Computed values

Crystal & Space group & System & Theory & Remark & Result \\
\hline
silver indium selenide (AgInSe2) & R-3m & mercury at the indium position, 1 in 7 & DFT-r2SCAN & - & length of lattice vector a 3.971 Å; doped-site bond distance d_avg, averaged over the 6 nearest neighbours 2.865 Å; atomic volume change ΔΩ/Ω0 -0.279 % \\
ZrPdSi & Pnma & arsenic at the silicon position, 1 in 8 & DFT (LDA) & doubtful: it includes the strain energy of another functional's geometry & energy of substitution 0.0 eV \\
Ga3Al4P7 & R3 & neutral aluminum vacancy (site 1 of 2), 28-atom cell & DFT-HSE06 & - & theoretical largest energy gap near the Fermi level 1.238 eV; theoretical gap between the highest occupied and lowest unoccupied levels 0.734 eV; total spin moment ms of the cell 3 μB; largest atomic spin magnetic moment 0.381 μB \\
FeNiSb6 & C2/m & neutral antimony self-interstitial, 32-atom cell, from the pure elements & DFT-PBEsol & - & defect formation enthalpy ΔHf 1.2 eV \\
Hf2PtS2Te3Se & Cm & - & r2SCAN+D3(BJ) & doubtful: the cell and its end members may not have kept one structure & Hf2PtS2Se4–Hf2PtS2Te4 mixing energy (Cm endmembers as reference) 51.79 meV per atom \\
Nb2RuAl3 & - & (10-10) film, about 13 Å thick (on the ordered crystal's own axes), with Ti for the outermost Al & DFT-r2SCAN & - & electronic density of states near the Fermi level (within about 0.2 eV) 0.649 states/eV per atom \\
Ta4SnC2As & P-6m2 & tungsten at the tantalum position (site 1 of 2), 1 in 16 & DFT-r2SCAN & - & electronic density of states near the Fermi level (within about 0.4 eV) 0.380 states/eV per atom \\
Ni2CuAl (110) surface & Pmmm & 4.1 Å film & WC & - & theoretical band-gap energy 0.0 eV \\
Cd5SeTe4 & I-4m2 & - & DFT-r2SCAN & - & mean atomic volume 34 Å³/atom \\
K2Na2HgAs2 & R-3m & (0001) surface, 9.4 Å film & HSE03 & - & conduction band minimum below the vacuum level 1.2 eV \\
TiCu6Al6 & C2/m & neutral copper vacancy (site 1 of 2), 26-atom cell & MS1 & - & electronic density of states near the Fermi level (within about 0.4 eV) 0.339 states/eV per atom \\
Sr2FeReO6 & I4/m & (100) surface, 11.0 Å film & DFT-HSE06 & doubtful & theoretical band-gap energy 1.1 eV \\